DFT results

(100)-oriented orthorhombic Rb2CuTaS4 surface (#70), 6.9 Å thick layer | N12 | work function Φ 3.54 eV
RhSb, film with its surfaces parallel to the (001) planes, ~10 Å thick, outermost Sb replaced by Ge | r2SCAN | work function Φ 4.40 eV
(010)-oriented orthorhombic V2TiMoO8 surface (#71), 9.8 Å thick layer | r2SCAN | work function Φ 5.10 eV
(110)-oriented tetragonal VMo4Ir5 surface (#123), 7.7 Å thick layer | HSE06 | work function Φ 4.73 eV
(001)-oriented tetragonal TaNi4P2 surface (#136), 8.7 Å thick layer | GAM | work function Φ 4.55 eV
(10-10)-oriented hexagonal Zr3PtNi2Zn3 surface (#189), 12.0 Å thick layer | HSE06 | work function Φ 3.79 eV
(010)-oriented monoclinic TaW4Mo surface (#11), 8.9 Å thick layer | HSE06 | work function Φ 4.81 eV
(11-20)-oriented rhombohedral Ge4C surface (#166), 3.7 Å thick layer | r2SCAN | work function Φ 4.86 eV
(11-20)-oriented rhombohedral Hf6InN surface (#148), 12.6 Å thick layer | r2SCAN | work function Φ 3.66 eV
V4Ni2P3, (010) film, about 10 Å thick ({10-10} on the underlying hexagonal axes) | r2SCAN | work function Φ 4.11 eV
PdAgF4, (100) film, about 11 Å thick ({110} on the underlying tetragonal axes), with Cl for the outermost F | PBEsol | work function Φ 5.77 eV
(001)-oriented tetragonal Ni8Al surface (#139), 3.5 Å thick layer | optPBE-vdW | work function Φ 5.09 eV
rhombohedral Zr3VSe8 (#166), two-dimensional structure, 1-layer slab | rVV10 | work function Φ 5.63 eV
(100)-oriented orthorhombic Pt2Cu surface (#62), 7.6 Å thick layer | v2-sregTM | work function Φ 5.39 eV
Sr3Al2Si2 (Immm), (010) surface, 7.1 Å film | HSEsol | work function Φ 3.35 eV
(11-20)-oriented rhombohedral RhPtCu2 surface (#160), 4.0 Å thick layer | SOGGA | work function Φ 4.70 eV
Au3Cu (P63/mmc), (10-10) surface, 9.7 Å film | HSE06 (remark: doubtful) | work function Φ 5.08 eV
(110)-oriented cubic TiMo3 surface (#225), 8.8 Å thick layer | SCAN+rVV10 | work function Φ 4.60 eV
(100)-oriented orthorhombic KScRu2O6 surface (#44), 5.6 Å thick layer | BEEF-vdW | work function Φ 4.07 eV
(100)-oriented tetragonal TaIr8 surface (#139), 8.2 Å thick layer | PBEsol | work function Φ 4.95 eV
(100)-oriented orthorhombic Y3CuO surface (#63), 7.1 Å thick layer | r²SCAN+D3(BJ)-ATM | work function Φ 2.83 eV
(101)-oriented tetragonal Y2ScCu3 surface (#123), 12.7 Å thick layer | HSE06 | work function Φ 3.28 eV
(11-20)-oriented trigonal BaZrPd2Sb2 surface (#164), 9.1 Å thick layer | optPBE-vdW | work function Φ 3.74 eV
(11-20)-oriented 211 MAX phase Hf2AlC surface, 4.9 Å thick layer | HSE12 | work function Φ 3.57 eV